Calculated properties

Calculations on beta-titanium tribromide with LDA yield a total magnetic moment per atom of 0.00 μ_B/atom.
Calculations on CoKO2 in P4/nmm ((001) biaxial strain, ε = -2%) with PBEsol (remark: not the ground state) yield a total magnetic moment per atom of 0.98 μ_B/atom.
With optB86b-vdW, we obtain for Au2Pd3V in Cmmm (remark: not the ground state) a total magnetic moment per atom of 0.27 μ_B/atom.
Calculations on Co6Ti2ZrSc3 in Cmmm with optB88-vdW yield a total magnetic moment per atom of 0.26 μ_B/atom.
Calculations on VPd2Pt in P4/mmm with r2SCAN yield a total magnetic moment per atom of 0.34 μ_B/atom.
With vdW-DF-cx, we obtain for NiSr2BaS2O2 in P1 a total magnetic moment per atom of 0.25 μ_B/atom.
Calculations on AlCo2Zr in I4/mmm with HSE06 yield a total magnetic moment per atom of 0.73 μ_B/atom. Experimentally, AlCo2Zr (Fm-3m) has a saturation moment per atom of 0.152 μB (at 4.2 or 5 K).
Calculations on In2Ni in Fm-3m (in the unit cell of PdIn2) with LDA (VWN) yield a total magnetic moment per atom of 0.00 μ_B/atom.
With LDA+SOC, we obtain for ordered VS0.5Te1.5 in P-3m1 a total magnetic moment per atom of 0.23 μ_B/atom.
Calculations on AlRuCl6 in R-3m ([0001] axis strained uniaxially by -2%) with HSE06 (remark: not the ground state) yield a total magnetic moment per atom of 0.00 μ_B/atom.
With MVS, we obtain for CeNaS2 in R-3m a total magnetic moment per atom of 0.25 μ_B/atom.
With optPBE-vdW, we obtain for Co4Ir3Ni in C222 a total magnetic moment per atom of 0.76 μ_B/atom.
With r2SCAN, we obtain for HgNi2FeN in P4/mmm (in the unit cell of FeNi2ZnN) a total magnetic moment per atom of 0.53 μ_B/atom.
With HSE12s, we obtain for MnHfGe in P-62m a total magnetic moment per atom of 1.02 μ_B/atom.
Calculations on NiPt2Mo in P4/mmm with WC yield a total magnetic moment per atom of 0.36 μ_B/atom.
With r2SCAN, we obtain for FeC2N2S2 in C2/m ([100] axis strained uniaxially by +1.5%) (remark: not the ground state) a total magnetic moment per atom of 0.57 μ_B/atom.